Calculated properties

- Au₅Ir [P1̄, #2]: hybrid DFT (HSE06) magnetization M 0.16 Bohr magnetons per atom
- Co₅Ta₄ [I4/mmm, #139]: SevenNet-0 (machine-learned potential) V/N 13.6 Å³ per atom
- PdCo₄Sc₅(110) [P4/mmm, #123], 8.7 Å thick film: DFT (PBEsol) work function Φ 3.92 eV
- MgCaSb₂(100) [Pmmn, #59], 8.7 Å thick film: hybrid DFT (HSE06) calculated energy band gap 0.44 eV